First-principles data

formula, symmetry, case, theory, remark, result
4H-SiC, -, "osmium substitutional on silicon, hexagonal Si site, spin moment 0 μB in charge state 0 and 1 μB in charge state -1", HISS, such values missed their lab check, emission width at 0 K (hole capture at charge -1) 0.39 eV
β-Si3N4, -, "zirconium substitutional on silicon, total magnetic moment 0 μB for q = 0 and 1 μB for q = -1", DD-r²SCAN, such values missed their lab check, emission width at 0 K (electron capture at charge 0) 0.51 eV; emission width at 0 K (hole capture at charge -1) 0.58 eV
baddeleyite-type HfO2, -, "interstitial tantalum, total magnetic moment 1 μB for q = +4 and 0 μB for q = +3", r2SCAN, the spin is unsure; the host also self-traps holes; such values missed their lab check, emission width at 0 K (hole capture at charge +3) 0.47 eV
diamond cubic Si, Fd-3m, "Se on Si's site, net spin 0 μB at charge +2 and 1 μB at charge +1", r2SCAN, such values missed their lab check, emission width at 0 K (electron capture at charge +2) 0.07 eV; emission width at 0 K (hole capture at charge +1) 0.07 eV
wurtzite GaN, P63mc, "fluorine substitutional on nitrogen, total magnetic moment 1 μB for q = +1 and 0 μB for q = 0", HISS, one charge is never the lowest (negative U); such values missed their lab check, emission width at 0 K (hole capture at charge 0) 0.46 eV